hafnium zirconate (space group Cmmm, No. 65), point defect Na_{i} by DFT (r2SCAN) -> Q_Bader(Na), q = +1 0.82 e
amorphous oxide with a metal composition of In:Ga:Zn = 1:1:4, O atom (bonded to 1 In and 2 Zn; 3.91 Å from the defect) at interstitial H (charge -1; as a hydroxyl; nearest metals Zn at 2.3 Å, In at 2.6 Å, Ga at 2.7 Å, In at 2.8 Å and Ga at 2.8 Å) by HSE06 on r2SCAN geometries (remark: such values missed their lab check; a learned potential made the glass; it may ionize in a larger cell; metals trap two of the electrons, and in HSE06 such forms are almost never as stable as charge +1) -> ¹⁷O quadrupole coupling C_Q (eQV_zz/h) 5.13 MHz
otherwise H-passivated Si(001)-2×1 surface with rebonded SB steps, reaction PH2* + H* → PH* + H2(g) (elimination from an adsorbed fragment; the group's H leaves with the other site's H) at two neighbouring rebonded atoms at a step's foot (Si-PH2 and Si-H), 4.73 nm² cell by rev-vdW-DF2//r2SCAN+rVV10 (remark: not checked against measurements) -> energy change of reaction to the separated products at the most favorable site identified 1.29 eV
clean W(110), Mo(CO)6 adsorbed, 1.13 nm² cell by transition-state theory on optB88-vdW//r2SCAN+rVV10 (remark: not checked against measurements; the adsorbed molecule has a nearly broken bond) -> Arrhenius Ea for molecular desorption at 250 °C 4.46 eV, lg(k_des/s⁻¹), molecular desorption, T = 150 °C -33.3, lg(k_des/s⁻¹), molecular desorption, T = 250 °C -23.1, lg(k_des/s⁻¹), molecular desorption, T = 350 °C -16.2, lg(k_des/s⁻¹), molecular desorption, T = 450 °C -11.3
isolated Ga⁰–Tl⁰ atom pair, lowest electronic state found, spin-unrestricted by scalar-relativistic r2SCAN (remark: spin-contaminated, so the true ground state's may differ) -> 2M_S at R = 0.35 Å 2
TiO2/GeO2 superlattice (anatase structure, (100) orientation), 1 and 1 cation planes in turn, stress-free, space group P21/m by r2SCAN+rVV10 (remark: not checked against measurements) -> effective number of neighbours coordinating titanium 5.9, greatest distance of any Ti atom from its ideal site 0.04 Å, greatest distance of any O atom from its ideal site 0.15 Å
vacuum-separated ZrO2 (011) slab containing 12 cation planes and constructed from the non-centrosymmetric orthorhombic structure (space group Pca2_1), polar axis c, with 1 × (OH⁻ added on the positive face and H⁺ added on the negative face) per 38 Å² cell by r2SCAN on r2SCAN+rVV10 geometries (remark: not checked against measurements; sensitive to the arrangement of H) -> ΔE_vac (P+ surface minus P− surface) 1.26 eV
the reaction 2 CoH(PF3)4(g) + 9 Al(CH3)3(g) + 7/2 H2(g) → Co2Al9(s) + 8 PF3(g) + 18 CH3(g) + 9 CH4(g) by RPBE//rev-vdW-DF2 (remark: this method missed its lab check, putting depositions too far uphill) -> electronic energy change of the reaction, ΔE 23.20 eV, ΔG_rxn (200 °C, each gas at 1 bar) 9.30 eV, ΔG_rxn (300 °C, each gas at 1 bar) 6.68 eV, ΔG_rxn (400 °C, each gas at 1 bar) 4.13 eV
aluminum(III) oxide (space group R-3c, No. 167), corundum-type structure, in compression along [0001], other stresses relaxed by DFT (r2SCAN) -> elastic strain energy per atom under a compressive strain of 0.8% 0.8 meV/atom, elastic strain energy per atom under a compressive strain of 2% 5.0 meV/atom, elastic strain energy per atom under a compressive strain of 4% 20.1 meV/atom, elastic strain energy per atom under a compressive strain of 6% 45.7 meV/atom, elastic strain energy per atom under a compressive strain of 8% 82.2 meV/atom, elastic strain energy per atom under a compressive strain of 10% 129.7 meV/atom
reduced-density amorphous InGaZnO4 (ρ = 4.75 g cm⁻³), O atom (bonded to 1 In, 1 Ga and 1 Zn; 3.08 Å from the defect) at interstitial H (charge -1; as H on metal; nearest metals In at 1.9 Å, In at 1.9 Å, Ga at 3.2 Å, Ga at 3.2 Å and Zn at 3.3 Å) by HSE06 on r2SCAN geometries (remark: such values missed their lab check; a learned potential made the glass; usually not the lowest form at this charge; includes a lasting rearrangement of the glass) -> ¹⁷O quadrupole coupling C_Q (eQV_zz/h) 5.91 MHz
single nickel adatom on one pseudomorphic layer of Ni on Cu(111) by RPBE (remark: the same calculation in r2SCAN+rVV10 missed its lab check on metal adatoms; the added element's arrangement is assumed) -> adatom adsorption energy, E_ads = E(slab+atom) − E(slab) − E(atom) -3.225 eV
OH⁻-induced rupture of the Si–Cl bond of SiH3-Cl in aqueous media, 3 further explicit waters, etchant at 1 mol/L, direct path with no adduct by ωB97M-V/SMD//B3LYP-D4 (remark: this method missed its lab check; rough, as its top isn't a saddle) -> overall free-energy barrier ΔG‡ (25 °C, largest climb from the reactants or any earlier minimum) 33.0 kJ/mol, log10 of the per-bond transition state theory rate in s⁻¹ at 25 °C in 1 M etchant 7.0
the reaction NbCp(CO)4(g) + 2 SiHCl3(g) + 17/6 H2(g) → NbSi2(s) + 5/3 CH3CCH(g) + 4 CO(g) + 6 HCl(g) by ωB97M-V with measured sublimation enthalpies and rev-vdW-DF2's formation energy of the solid (remark: this method missed its lab check) -> ΔrH(298 K) 6.68 eV
a-Ta2O5 with a surface OH coverage of 4.7 per nm², reaction O-H* + HfCp2Me2 → O-Hf(C5H5)2Me* + CH4 (HfCp2Me2 = bis(cyclopentadienyl)dimethylhafnium), 1.27 nm² cell, gas at 10 Pa by transition-state theory on r2SCAN+rVV10 (remark: this method missed its lab check on sticking probabilities; one patch of a glass that a learned potential made; the saddle covers only part of the step; the slab has a lower form) -> log10(net TOF / s⁻¹) at 150 °C, without competing reactions 4.1, log10(net TOF / s⁻¹) at 250 °C, without competing reactions 4.1, log10(net TOF / s⁻¹) at 350 °C, without competing reactions 4.0, log10(net TOF / s⁻¹) at 450 °C, without competing reactions 3.9
missing O atom near the interface of an Al2O3 film on Si(001), 3.8 Å into the amorphous Al2O3 from interface 2, the lower (001) face of Si against Al2O3, at a site bonded to 3 Al by DFT (r2SCAN) (remark: one site in one model; shallow levels aren't counted; includes a wider rearrangement of the stack; a lower structure may be missing) -> q(EF = E_VBM), Si 2 e, equilibrium charge state at EF = EC in Si 0.00 e
gas-phase dissociation ZrCl3(NHMe) → ZrCl3 + NHMe by B2GP-PLYP-D3(BJ)//ωB97X-D3(BJ) (remark: not checked against measurements) -> energy required to break the bond at T = 0 K 4.13 eV
wurtzite aluminium nitride, point defect Mn_{Al}, charge -1, 5 unpaired electrons, no free-carrier scattering, 1e20 defects/cm³, averaged over directions by PBEsol (partly with r2SCAN force constants) + T-matrix and Boltzmann transport (remark: the same calculation in r2SCAN missed its lab check on dopants that give free carriers; the defect's scattering is probably a little low; leaves out scattering by the defect's spin or reorientation) -> relative decrease in lattice thermal conductivity κL at room temperature 50 %, added lattice thermal resistivity Δ(1/κL) at room temperature 3.3 m K/kW
clean Ru(0001), reaction Mo(MeCp)(CO)2(NO) → Mo(MeCp)(CO)2* + NO* (Mo(MeCp)(CO)2(NO) = dicarbonyl(methylcyclopentadienyl)(nitrosyl)molybdenum), 1.01 nm² cell by optB88-vdW//r2SCAN+rVV10 (remark: r2SCAN+rVV10 missed its lab check on barriers) -> Ea from the adsorbed state 0.67 eV, ETS relative to the separated reactants -3.41 eV
wurtzite Al0.75Sc0.25N with Zr on 6.25% of the cation sites and compensating vacancies on 2.08% of the cation sites, (0001) film at +1% biaxial strain, one quasi-random Al32Sc12Zr3N48 cell by DFT (LDA) (remark: not checked against measurements) -> piezoelectrically stiffened longitudinal sound velocity along the c axis 8.33 km s⁻¹
F_O defect in a-In-Ga-Zn-O with a cation ratio of In:Ga:Zn = 1:3:6, Fermi level at the conduction band minimum, against ½F2 and ½O2 by HSE06 (relaxed in HSE06) (remark: a learned potential made the glass; not checked against measurements; some of its traps are shallow in r2SCAN, and may ionise in a larger cell) -> formation energy standard deviation among defect sites, charge -1 0.37 eV
wurtzite CoO(0001) with 5.7 bridging OH per nm² (a model of native cobalt oxide), reaction [C5H7O2]* + MoCl5 → Cl* + [C5H7O2]MoCl4* at a full inhibitor layer of acetylacetone (enol) (bound by Hacac + OH* → C5H7O2* + H2O; 2.8 per nm²), 1.40 nm² cell, gas at 10 Pa by transition-state theory on r2SCAN+rVV10 (remark: not checked against measurements; from a constrained structure, not a true saddle; its electronic state is in doubt; with estimated vibrations) -> log₁₀ of the Arrhenius prefactor for the surface reaction starting from the adsorbed state, in s⁻¹, at 400 °C 13.5, log k (base 10, k in s⁻¹) for the surface reaction from the adsorbed state at 400 °C -4.6
a-HfO2 with a surface OH coverage of 6.7 per nm², reaction C4H10O3P* + H2O → BuPO3H2 + OH* at a full inhibitor layer of butylphosphonic acid (bound by BuPO3H2 + OH* → PC4H10O3* + H2O; 3.3 per nm²), 1.19 nm² cell by rev-vdW-DF2//r2SCAN+rVV10 (remark: r2SCAN+rVV10 missed its lab check on layers' densities and losses; one patch of a glass that a learned potential made) -> energy of the adsorbed products relative to the separated reactants 0.00 eV, reaction energy including product desorption, relative to the separated reactants 1.96 eV, product desorption energy 1.96 eV
hexagonal La2O3 (space group P-3m1), Si on O's site, on the 2d site with 4 La + 3 O neighbours at a mean 2.60 Å by DD-RSH-CAM (remark: an unsure finite-size correction; a charge may not be stable) -> zero-phonon energy for hole capture at a centre of charge +5 3.85 eV, reorganisation energy λ for hole capture by a centre of charge +5 0.90 eV, average phonon energy for hole capture in charge state +5 42 meV, Huang–Rhys factor S (lower bound, hole capture, q = +5) 21.5, classical energy barrier for hole capture by multiphonon emission at charge +5 2.41 eV, emission peak energy for radiative hole capture in charge state +5 2.95 eV
gas-phase reaction Ga(NiPr2)3 → GaH(NiPr2)2 + iPrN=CMe2 by ωB97M(2)//PBE0-D3(BJ) (remark: not checked against measurements) -> reaction enthalpy at 298 K 83.2 kJ/mol
unsupported (100) thin film of β-phase (C2/m) Ga2O3 with a thickness of 6 cation layers, indexed on a 12.2 × 3.0 × 5.8 Å cell, 2×1 cell, with 2 HF taken up on each face per 35 Å² cell by r2SCAN+rVV10 (remark: not checked against measurements; sensitive to the arrangement of H; the k-mesh can miss a band edge) -> mean IE of the two faces 7.61 eV, mean electron affinity of the two faces 4.50 eV, calculated E_gap (counting any surface states) 3.11 eV
clean Co(0001), Cl atom (in Cl3Hf; bonded to Hf; one of 2 alike) of the adsorbed product of the step HfCl4 → HfCl3* + Cl*, coverage 1.19 per nm² by r2SCAN ΔSCF on r2SCAN+rVV10 geometries (remark: not checked against measurements; the product may have lower forms) -> Cl 2p3/2 binding energy shift relative to Cl bonded to Hf in gas-phase HfCl4 (work function of the adsorbate-free surface added) -2.36 eV, initial-state component of the Cl 2p3/2 binding energy shift with respect to Cl bound to Hf in gaseous HfCl4, vacuum-referenced by adding the adsorbate-free surface's work function -0.05 eV, Cl 2p3/2 core-level shift minus its initial-state part, both relative to Cl bonded to Hf in gas-phase HfCl4 and with the adsorbate-free surface work function added -2.31 eV
gas-phase reaction RuO4 + HOSiH2OSiH2OH → RuO3(OSiH2OSiH2OH)(OH), second reactant: a molecular model of a pair of neighbouring silanols; surface modeled: silica by transition-state theory with Eckart tunneling on PBE0-D3(BJ)//ωB97X-D3(BJ) (remark: not checked against measurements; a proton relay through the neighboring OH wasn't searched, and can be far lower) -> log10(k∞/cm³ molecule⁻¹ s⁻¹) at 100 °C -30.1, log10(k∞/cm³ molecule⁻¹ s⁻¹) at 200 °C -27.0, log10(k∞/cm³ molecule⁻¹ s⁻¹) at 300 °C -25.0, log10(k∞/cm³ molecule⁻¹ s⁻¹) at 400 °C -23.5
loss of one Cl atom from adsorbed SiClCH3 to the Co/Si-terminated CoSi(100) surface, leaving SiCH3* and Cl* by r2SCAN+rVV10//rev-vdW-DF2 (remark: not checked against measurements; the slab's lower magnetic state isn't used) -> reaction energy with each species adsorbed separately 0.11 eV
clean Mo(110), (benzene)(1,3-cyclohexadiene)ruthenium adsorbed, 1.12 nm² cell, gas at 10 Pa by transition-state theory on optB88-vdW//r2SCAN+rVV10 (remark: not checked against measurements; crowded by its periodic images; the adsorbed molecule has a nearly broken bond) -> lg θeq for molecular adsorption at 250 °C, with no reactions considered 0.0
the (22-43) twin boundary in WC-type WC by PBEsol + Landauer transport (remark: the same calculation in r2SCAN missed its lab check on pure metals' clean boundaries) -> area-specific resistance 7.49 fΩ m², average reflection probability R 69.6 %, area-normalised Landauer conductance, G/A 0.09296 ×10¹⁵ S/m²
adsorbed N atom on the mixed Al–Ni termination of NiAl(110) in the presence of preadsorbed O (10.7 atoms nm⁻²), 0.94 nm² cell by optB88-vdW//rev-vdW-DF2 (remark: the same calculation in rev-vdW-DF2 missed its lab check on clean surfaces; the surface itself rearranges) -> formation energy w.r.t. NH3(g) + H2(g) 0.16 eV, change in adsorption energy relative to the clean surface (positive = weaker binding) -0.16 eV
monocation [Cd(C2H4NO2)(H2O)4]⁺ in water solution, octahedral, singlet, ligand bound by 1 amine N and 1 carboxyl O; ligand, in any protonation state: glycinate by B3LYP-D4/C-PCM with no outer waters -> bond length r(Cd–O) to the ligand's carboxyl group 2.298 Å, Cd-N(amino) bond length 2.303 Å, shortest Cd–OH2 bond length 2.342 Å, d_max(Cd–OH2) 2.398 Å